Computed values

W(110) deposited on Ti-terminated Ti₂SnC(0001) / r2SCAN+rVV10 / work of separation W_sep: 5.08 J m-2 / effective work of adhesion min(W_sep, 2γ_metal): 5.08 J m-2 / θ_c: 72.7 ° / film–substrate separation: 2.39 Å